First-principles data

[CHGNet 0.3.0+D3(BJ) (machine-learned potential)] C4H11NO2S (space group Pmn2_1, orthorhombic), applied [100]–[001] shear of +3.38%: energy relative to the unstrained cell = 0.305 meV/atom, shear stress = 0.338 GPa